DFT results

We ran r²SCAN+rVV10 on monoclinic N2S3Cl2 [P21] (nonmagnetic calculation) and found that its cell volume per atom is 20.9 A^3/atom.
When tetragonal Fe4Al9 [I4/mmm] is calculated with r2SCAN, the cell volume per atom is 12.9 A^3/atom.
We ran r²SCAN+rVV10 on triclinic Zn4InP5 [P-1] and found that its cell volume per atom is 19.7 A^3/atom.
We ran r²SCAN+rVV10 on monoclinic ZnBe2Te3 [Cc] and found that its cell volume per atom is 24.2 A^3/atom.
When monoclinic Nb3P4 [P21/c] is calculated with r²SCAN+rVV10, the cell volume per atom is 15.9 A^3/atom.
We ran r²SCAN+U+rVV10 on orthorhombic SnMo2O6 [Pmn21] and found that its cell volume per atom is 11.7 A^3/atom.
When trigonal Sr2AgHgSnSb [P3m1] is calculated with r²SCAN+rVV10, the cell volume per atom is 28.9 A^3/atom.
When monoclinic Pd11Si4F4 [P21] (nonmagnetic calculation) is calculated with r2SCAN, the cell volume per atom is 17.3 A^3/atom.